AMSET (on r²SCAN's bands) run on GeP2S6 (space group R3) finished: mobility of electrons in the cell = 59.8 cm²/(V s), mobility of holes in the cell = 7.0 cm²/(V s)